Simulation summary

formula; symmetry; case; theory; remark; result; experiment
LiB₂F₇; P-1, triclinic; -; r2SCAN; -; volume 12.0 Å³ per atom; -
KPbNbTcO₆; F-43m, cubic; -; HSE06+D3; -; volume 12.3 Å³ per atom; -
manganese sulfide; R-3m, rhombohedral; -; r2SCAN+rVV10; -; "ρ_calc 3.45 g/cm^3; cohesive energy 4.29 eV per atom"; "MnS (Fm-3m): cohesive energy 773 kJ/mol (heats of formation); MnS (α, cubic, Fm-3m): density 4 g/cm³ (298 K)"
Sm₃Bi₂; I4/mmm, tetragonal; -; r2SCAN; 4f moments left out; net magnetic moment μ 0.00 μ_B/atom; -
manganese monochloride; P-3m1, trigonal; -; r2SCAN+rVV10; -; E_form -0.99 eV per atom; -
NaTaF₄; P2₁/c, monoclinic; -; HSE06; -; calculated direct gap Eg^dir 2.29 eV; -
Y₂Rh₃Si; R-3m, rhombohedral; compare: mixture; PBE against the same mixture; -; E(compound) − E(competing-phase mixture) in DFT-PBE 13 meV per atom; -
ferrous chloride; C2/m, monoclinic; -; r2SCAN+U; -; E_form -1.21 eV per atom; FeCl2 (R-3m): formation enthalpy -341.2 kJ/mol (298 K)
aluminum arsenite; P2₁/c, monoclinic; -; HSE06; -; calculated direct gap Eg^dir 5.92 eV; -
FrCaI₃; Pnma, orthorhombic; -; r2SCAN+rVV10; -; volume 44.1 Å³ per atom; -
NpAu₂Ge₂; C2/m, monoclinic; -; r2SCAN; -; net magnetic moment μ 0.00 μ_B/atom; -
SrPtAl₂As; I4mm, tetragonal; -; r2SCAN; -; net magnetic moment μ 0.00 μ_B/atom; -
beryllium tetrafluoroborate; C2, monoclinic; -; r2SCAN; -; volume 13.0 Å³ per atom; -
ordered Cs₀.₅K₀.₅SnI₃; Cm, monoclinic; -; r2SCAN+rVV10; -; E_form -1.00 eV per atom; -
NbNiPt; P4₂nm, tetragonal; -; r2SCAN; -; E_form -0.51 eV per atom; -
Na₄SnO₃; Cc, monoclinic; -; PBE; -; calculated direct gap Eg^dir 2.11 eV; -
YTiGe; P4/nmm, tetragonal; -; r2SCAN; -; E_form -0.81 eV per atom; -
Mn2ReTcO6; R3; -; r2SCAN; -; net magnetic moment μ 0.00 μ_B/atom; -
pyrite-type nickel diselenide; -; -; r2SCAN; -; "ρ_calc 6.55 g/cm^3; E_compound − E_competing phases -40 meV per atom; cohesive energy 3.56 eV per atom"; density 6.7948 g/cm³ (300 K)
Na₃CuFe₂O₆; C2, monoclinic; -; r2SCAN; -; volume 10.5 Å³ per atom; -
Sr₂ZnN₂; I4/mmm, tetragonal; -; r2SCAN+rVV10; -; "ρ_calc 4.76 g/cm^3; E_compound − E_competing phases -149 meV per atom; cohesive energy 3.80 eV per atom"; -
InZrF7; P21; -; PBE; -; volume 14.4 Å³ per atom; -
CdCrO₃; Pnma, orthorhombic; -; r2SCAN+U; -; "maximum local magnetic moment 1.71 μB; Js 0.00 T; energy of the lowest non-ferromagnetic order relative to the ferromagnetic state -11 meV per magnetic atom"; -
TiVIn₂; P4/mmm, tetragonal; NM calculation; r2SCAN; -; volume 18.0 Å³ per atom; -